Calculated properties

| Compound | System | Theory | Remark | Trap energy E_T − E_V for the +2/+1 transition, with E_V of 4H-SiC [eV] | Trap energy E_T − E_V for the +1/0 transition, with E_V of 4H-SiC [eV] |
|---|---|---|---|---|---|
| O vacancy with added H and F near the interface of nitrided SiO2 on the polar faces of 4H-SiC | 0.9 Å from interface 1 on the nitrided amorphous SiO2 side, Si face (0001) of 4H-SiC | HISS | one site in one model; a metastable level in HSE06; the same calculation in HSE06 missed its lab check | 1.85 | 0.03 |